| compound | system | functional | remark | result |
|---|---|---|---|---|
| clean Mo(110) | reaction Mo(NtBu)2(NMe2)2 → Mo(NtBu)2(NMe2)* + NMe2* (Mo(NtBu)2(NMe2)2 = bis(tert-butylimido)bis(dimethylamido)molybdenum) at a full inhibitor layer of bis(dimethylamino)dimethylsilane (bound by SiMe2(NMe2)2 → SiC6H17N2* + ½ H2; 2.0 per nm²), 1.54 nm² cell | r2SCAN+rVV10 | an unconfirmed saddle; the inhibitors move aside, over an unknown barrier | d_short(Mo-N) of the reacting pairs at the TS 3.42 Å; longer reacting Mo-N distance at the transition state 3.56 Å |
| amorphous Si3N4 with 4.3 NH2 and 4.3 NH per 100 Å² of surface | reaction N-H* + MoO2Cl2 → N-MoO2Cl* + HCl at a full inhibitor layer of 1,2,4-triazole (bound by triazole + NH2* → C2H2N3* + NH3; 3.4 per nm²), 1.16 nm² cell | r2SCAN+rVV10 | one patch of a glass that a learned potential made; the slab has a lower form | reacting Mo–N bond distance at the saddle point 2.16 Å; reacting N–H bond distance at the saddle point 1.53 Å; reacting Mo–Cl bond distance at the saddle point 2.84 Å; reacting H–Cl bond distance at the saddle point 1.41 Å |
| a-SiO2 slab with 4.1 surface OH per nm² | reaction [C6H4N3]* + Mo(CO)6 → [C6H4N3]Mo(CO)5* + CO at a full inhibitor layer of benzotriazole (bound by benzotriazole + OH* → C6H4N3* + H2O; 2.1 per nm²), 1.45 nm² cell | r2SCAN+rVV10 | an unconfirmed saddle; one patch of a glass that a learned potential made; the slab has a lower form | reacting Mo–N bond distance at the saddle point 2.84 Å; reacting Mo–C bond distance at the saddle point 2.71 Å |